A neutral vacancy on the iron sublattice (site 2 of 2) in Ni2Fe (space group P-62m, #189) (supercell size: 27 atoms) was studied in HSE06 (remark: doubtful: the cells may be in different spin or electronic states, so their differences needn't come from the stated change), where its average DOS within approximately ±0.4 eV of the Fermi level equals 0.261 states/eV per atom, its spin polarization near the Fermi level equals -9.03 %, its net magnetic moment of the simulation cell (spin only) equals 38.85 Bohr magnetons and its maximum site-projected spin moment equals 3.461 Bohr magnetons. Within LDA, an atomically thin sheet of NiSe (space group R-3m, #166) (2L) is found to have a work function of 4.74 eV. Within rVV10, an atomically thin sheet of CoO8Cl2 (space group R-3, #148) (2L) is found to have a hole conductivity effective mass (directional harmonic mean) of 5.769 m0 and a maximum site-projected spin moment of 2.564 Bohr magnetons. A neutral vacancy on the strontium sublattice in InSr2SbO6 (space group C2/m, #12) (supercell size: 30 atoms) was studied in BLYP+D3(BJ), where its net magnetic moment of the simulation cell (spin only) equals 1.999 Bohr magnetons and its maximum site-projected spin moment equals 0.333 Bohr magnetons. Sc3In3TiSe8 (space group R-3m) was studied in HSE06, where its formation energy per atom equals -1.33 eV atom⁻¹. A phosphorus-on-germanium substitution (site 4 of 8) in Sn3Ge8Si (space group P3m1, #156) (site fraction 1/24) was studied in r2SCAN (remark: doubtful), where its substitution energy equals 0.05 eV. CoCr5 (1 0 0) (space group Cmmm, #65) (5.9 Å thick film) was studied in r2SCAN (remark: doubtful: it includes the strain energy of another functional's geometry), where its γ_surf equals 2.91 J/m². SnSi3CGe3 (space group Pmm2, #25) was studied in OFR2 (remark: doubtful: it includes the strain energy of another functional's geometry), where its formation energy per atom equals 0.24 eV atom⁻¹.